Computed values

Within MS2, A15 Cr3Ge (under biaxial strain of -1% in the (001) plane) is found to have a DOS within ~0.2 eV of E_F of 0.721 states/eV per atom, a strain energy of 4.039 meV/atom and a mean in-plane normal stress in the tension-positive convention of -5.755 GPa. Within HSE12s, Al2PAs (P-4m2, No. 115) (P = 1 GPa) is found to have a theoretical E_g^dir of 2.092 eV. ZrAuAl (F-43m, No. 216) was studied in r2SCAN, where its C44 equals 68.47 GPa, its ν (Hill average) equals 0.297, its longitudinal wave speed c_L in a polycrystal equals 4.971 km/s, its transverse sound velocity v_t of the polycrystalline aggregate equals 2.670 km/s and its Debye characteristic temperature from elastic data equals 323.1 K. Within r²SCAN+D3(BJ), ErSBr (Pmmn) is found to have an E_f of -2.39 eV atom⁻¹. Within PBEsol, Li6SbO5I (F-43m) is found to have a volume per atom of 12.8 Å³/atom. In the lab, CoMnO3 (R-3) shows a saturation moment per atom of 0.14 μB (ilmenite, approximate, per formula unit). Within HSE06, ilmenite CoMnO3 is found to have a net magnetic moment μ of 0.00 μ_B/atom. Sc3AsS2Se4 (Cm, No. 8) was studied in HSEsol, where its theoretical E_g^dir equals 1.640 eV. In3AlO6 (P-6m2, No. 187) was studied in PBEsol, where its static ε_r equals 19.0.